Computed values

La2InSe (space group Cmcm, no. 63) by r2SCAN+rVV10 -> principal component of the electric field gradient at the indium site -6.52 ×10²¹ V/m², (Vxx − Vyy)/Vzz at the In site 0.93, absolute value of eQV_zz/h at the indium nucleus 122 MHz, highest NQR transition frequency for In 18.8 MHz, principal component of the electric field gradient at the selenium site -5.91 ×10²¹ V/m², (Vxx − Vyy)/Vzz at the Se site 0.03